DFT results

Sn2GeSe6 (P-3m1) was studied in vdW-DF3-opt1, where its volume per atom equals 24.4 A^3/atom.
Within PET-OMat-S (machine-learned potential), Sn₂Pd₂Nd (No. 139) (remark: without LO-TO splitting) is found to have a highest optical phonon frequency at Γ of 184 1/cm.